{"formula": "non-polar orthorhombic (Pbcn) HfO2 with Sc on 6.25% of the cation sites and Ta on 6.25% of the cation sites", "case": "stress-free, one quasi-random Hf28Sc2Ta2O64 cell", "xc": "DFT-LDA", "remark": "not checked against measurements", "energy relative to the polar orthorhombic Pca2_1 phase [meV per formula unit]": 111.9}
{"formula": "Rh(Me-amd)(CO)2 adsorbed on Si-terminated MnP-type RhSi(011) (axes b < a < c)", "case": "Me-amd: N,N'-dimethylacetamidinate", "xc": "detailed balance with unit sticking on rev-vdW-DF2", "remark": "this method missed its lab check on binding energies; some starts fell apart, so it may be short-lived", "common logarithm of the desorption rate coefficient k_des in s⁻¹ at 200 °C": -17.7, "common logarithm of the desorption rate coefficient k_des in s⁻¹ at 300 °C": -11.2, "common logarithm of the desorption rate coefficient k_des in s⁻¹ at 400 °C": -6.6}
{"formula": "reaction SiH2F* → SiHF* + H* on Ru/Si-terminated CsCl-type RuSi(110)", "xc": "harmonic transition-state theory on RPBE//rev-vdW-DF2", "log10 of the forward rate coefficient in s⁻¹ at 200 °C": 7.8, "log10 of the forward rate coefficient in s⁻¹ at 300 °C": 8.9, "log10 of the forward rate coefficient in s⁻¹ at 400 °C": 9.6, "lg(k_rev/s⁻¹) at 300 °C, site-normalised, unit coverages": 10.5}
{"formula": "methylated amorphous SiO2 with 2.8 Si-CH3/nm² and 1.4 OH/nm² (model of SiOCH)", "case": "reaction [CHO2]* + Ru(tmm)(CO)3 → [CHO2]Ru(tmm)(CO)2* + CO (Ru(tmm)(CO)3 = tricarbonyl(trimethylenemethane)ruthenium) at a full inhibitor layer of HCOOH (bound by HCOOH + OH* → CHO2* + H2O; 1.4 per nm²), 1.45 nm² surface unit cell", "xc": "rev-vdW-DF2//r2SCAN+rVV10", "remark": "not checked against measurements; one patch of a glass that a learned potential made; the slab may have a lower form", "ΔE, separated reactants → adsorbed products [eV]": 1.10, "reaction energy from the separated reactants to the separated products [eV]": 1.20}
{"formula": "a-InGaZnO (In:Ga:Zn = 4:2:3)", "case": "In atom (bonded to 6 O; to 7 O without the defect; 3.45 Å from the defect) at an O vacancy (charge 0; the missing O was bonded to 2 In and 2 Zn; nearest metals In at 2.1 Å, Zn at 2.1 Å, Zn at 2.6 Å, In at 3.2 Å and In at 3.5 Å)", "xc": "r²SCAN", "remark": "such values missed their lab check, which had only other elements; a learned potential made the glass; it may ionize in a larger cell; includes a lasting rearrangement of the glass", "C_Q(¹¹⁵In) [MHz]": 136, "quadrupolar asymmetry parameter ηQ": 0.89}
{"formula": "a-InGaZnO4", "case": "O atom (bonded to 1 Ga and 3 Zn at 1.84 to 2.27 Å), defect-free quenched configuration #7", "xc": "r²SCAN", "remark": "such values missed their lab check; a learned potential made the glass", "C_Q(¹⁷O) [MHz]": 2.15, "quadrupolar asymmetry parameter ηQ": 0.64}
{"formula": "the product complex of the gas-phase ligand exchange SnCl2 + Zn(C2H5)2 → Sn(C2H5)Cl + Zn(C2H5)Cl", "case": "singlet", "xc": "ωB97M-V//ωB97X-D3(BJ)", "remark": "not checked against measurements", "ΔH(298 K) relative to separated reactants [kJ mol⁻¹]": -115.6}
{"formula": "amorphous AlN", "case": "reaction Al-N + HF → Al-F + H-N of one molecule with one Al-N bond, at one 1.86 Å bond picked as typical, with the attacked Al bonded to 4 N, and the leaving N to 4 Al at angles of 84°, 112° and 136° to the bond", "xc": "PBE0-D3(BJ) on r2SCAN+rVV10 geometries", "remark": "a learned potential made the glass; the molecule falls apart with no barrier; the attacked bond doesn't fully break", "calculated Γ-point band gap of the product supercell [eV]": 4.52}
{"formula": "pair of neutral Cu and Ge atoms in vacuum", "case": "energies in the center-of-mass system, collision at zero impact parameter, lowest state found", "xc": "scalar-relativistic Hartree-Fock", "remark": "not checked against measurements", "r_min(E = 1000 eV) [Å]": 0.562, "r_min(E = 3000 eV) [Å]": 0.3924}
{"formula": "AlCl3 on an otherwise clean W(110) surface", "case": "non-dissociative adsorption, θ = 0.88 nm⁻²", "xc": "r2SCAN+rVV10", "remark": "at best metastable, as a reacted form is lower in r2SCAN+rVV10", "closest bonding distance of adsorbate Al to surface W [Å]": 2.70, "closest bonding distance of adsorbate Cl to surface W [Å]": 2.56, "largest Δd(Al-Cl) on adsorption [Å]": 0.197}
{"formula": "gaseous Co(CO)2(NO)(OH2)", "xc": "PBE0-D3(BJ)", "μ [D]": 4.26, "energy of the highest occupied molecular orbital [eV]": -6.04, "calculated E_LUMO − E_HOMO [eV]": 4.07, "zero-point energy (ZPE) [kJ mol⁻¹]": 126.5, "absolute entropy at 298 K (standard state) [J/(mol K)]": 426, "harmonic IR peak position of the most intense band [cm⁻¹]": 2098}
{"formula": "cluster of 6 rhodium atoms on an octahedrally coordinated (1T) PtSe2 monolayer", "case": "most stable structure located, not reacted with the substrate", "xc": "HSE06+D3(BJ)//r2SCAN+rVV10", "remark": "the same calculation in r2SCAN+rVV10 missed its lab check; rests on an intact structure that is metastable against reacting with the surface", "per-atom dissociation energy of the supported cluster into isolated adatoms [eV]": 0.74, "per-atom atomisation energy of the adsorbed cluster into gas-phase atoms, leaving the clean slab [eV]": 3.28, "E_frag (4 + 2 atoms, fragments adsorbed) [eV]": 1.51}
{"formula": "zinc-blende GaAs", "sg": "F-43m", "case": "C on Ga's site, neutral, 1 unpaired electron, 1e20 defects/cm³, 300 K, relaxation-time approximation", "xc": "r2SCAN + T-matrix and Boltzmann transport", "remark": "this method missed its lab check; leaves out scattering by the defect's spin or reorientation; the change in the bonds probably reaches beyond the atoms calculated", "frequency at which the cumulative κL reaches 50% of its total [THz]": 1.5, "phonon mean free path ℓ at which the normalised accumulated κ is 50% [nm]": 200}
{"formula": "alpha-Al2O3", "case": "H(i)-Cl(O) associate, charge +2, C1 symmetry, atom: the defect's H, with 1 O as neighbours", "xc": "r²SCAN", "highest local vibrational mode (LVM) frequency with only this atom allowed to move [cm⁻¹]": 3211, "second-highest vibrational wavenumber from the single-atom partial Hessian (all other atoms frozen) [cm⁻¹]": 1235, "lowest principal Einstein frequency of the atom with the rest of the lattice held fixed [cm⁻¹]": 917}
{"formula": "rock salt AlN with Ca on 4.17% of the cation sites and Ti on 4.17% of the cation sites", "case": "stress-free, one quasi-random Al44Ca2Ti2N48 cell", "xc": "r2SCAN+rVV10", "mean net Bader charge of Al [e]": 2.54, "mean net Bader charge of Ti [e]": 2.12, "mean net Bader charge of Ca [e]": 1.36, "mean net Bader charge of N [e]": -2.47}
{"formula": "β-Si3N4", "sg": "P63/m", "case": "vacancy of N next to a vacancy of Si, charge +1, spin 1, on the N site with 3 Si at a mean 1.73 Å, about C1 symmetry, nucleus: N with 3 Si at 1.70 to 1.74 Å, 4.83 Å from the atom with the most spin, mean of 2 alike", "xc": "r2SCAN on HSE06 geometries", "CQ(¹⁴N) [MHz]": -2.16, "atomic spin population (Voronoi partitioning) [electrons]": 0.050}